Computed values

compound; system; theory; remark; vacuum-level step change ΔΔE_vac (doped minus undoped, positive minus negative side of the polarisation) [eV]
freestanding (001)-oriented ZrO2 thin film 6 cation layers thick, cut from the ferroelectric orthorhombic Pca2_1 phase; polar along c, 1×2 in-plane supercell, 2 ion pairs adsorbed (OH⁻ on the positive side, H⁺ on the negative side), 2 substitutional scandium on zirconium sites and 1 oxygen vacancy per 53 Å² supercell, dopants in the cation plane nearest the negative polar surface; r2SCAN+rVV10; "not checked against measurements; sensitive to the arrangement of H"; 0.04